HSE06+BSE predicts that Mg6SnO8 in Fm-3m has a refractive index at 589 nm including excitonic effects of 1.816.
HSE06+BSE gives Mg4HfSnO8 in F-43m a refractive index at 589 nm including excitonic effects of 1.960.
HSE06+BSE predicts that Cd2HfO4 in C2/m (biaxial ε∥ = +2.25%, (001) plane) has a refractive index at 589 nm including excitonic effects of 2.210.
HSE06+BSE predicts that cubic Si3N4 (ε = +4.5% along [111], all other strain components zero) has a refractive index at 589 nm including excitonic effects of 2.306. Experiment gives unstrained Si3N4 (amorphous) a refractive index of 2 (transparent range).
HSE06+BSE gives SnGeSi2O8 in Cmmm a refractive index at 589 nm including excitonic effects of 1.940.
HSE06+BSE gives zinc-blende GaN in F-43m (under +3% shear between [110] and [001]) a refractive index at 589 nm including excitonic effects of 2.550. As measured, unstrained GaN (zincblende, F-43m) has a refractive index of 2.3 (at 1550 nm).
G0W0+BSE predicts that zinc-blende BP in F-43m ((111) biaxial strain, ε∥ = -3.6%, ε⊥ = 0) has a refractive index at 589 nm including excitonic effects of 3.206. In experiments on unstrained BP (F-43m), the refractive index is 3.34 (at 458 nm, 298 K, Brewster angle).
HSE06+BSE gives BeZnSe2 in P3m1 a refractive index at 589 nm including excitonic effects of 2.711.
HSE06+BSE gives H4PbNCl3 in R3 (under +2.25% shear between [1-100] and [0001]) a refractive index at 589 nm including excitonic effects of 2.264.
HSE06+BSE predicts that Ba2ZrSnO6 in Fm-3m has a refractive index at 589 nm including excitonic effects of 2.155.
HSE06+BSE gives 2H-SiC in P6_3mc (under +3% shear between [1-100] and [0001]) a refractive index at 589 nm including excitonic effects of 2.698. Measurements on unstrained SiC (2H, P63mc) find a refractive index of 2.6686 (at 500 nm).
HSE06+BSE gives ordered Cs0.75Rb0.25Br in Cmmm a refractive index at 589 nm including excitonic effects of 1.782.
HSE06+BSE gives AlSiCN in P3m1 (-2.4% uniaxial strain along [11-20]) a refractive index at 589 nm including excitonic effects of 2.496.
G0W0+BSE gives Pb2HgO2I2 in C2/m a refractive index at 589 nm including excitonic effects of 2.788.
HSE06+BSE gives c-BN (+1.2% [001] uniaxial strain) a refractive index at 589 nm including excitonic effects of 2.252. When unstrained BN (cubic, F-43m) is measured, the refractive index is 2.12.
G0W0+BSE gives chalcopyrite MgSiN2 in I-42d a refractive index at 589 nm including excitonic effects of 2.123.